Simulation summary

Compound & System & Method & Remark & E$_V$(doped) − E$_V$(undoped) with the host cores aligned [eV] & Band-unfolding weight of the VBM state [%] & Al character at the top of the valence band [%] & CBM shift upon doping, with host-core alignment [eV] & Unfolded spectral weight of the conduction band minimum [%] & Atom-projected weight of Al at the conduction band edge E$_C$ [%] \\
\hline
heavily Al-doped 4H-SiC (P6_3mc) with 2.08% substitution on the Si sublattice (1.0×10²¹ cm⁻³) & periodically repeated neutral dopants, h site coordinated by 4 C, r2SCAN lattice constants of the pristine host, site symmetry 3m, no SOC & LAK on r²SCAN geometries & not checked against measurements; another form is close in energy, and other methods may prefer it & 0.068 & 95 & 1.4 & 0.057 & 99 & 0.6 \\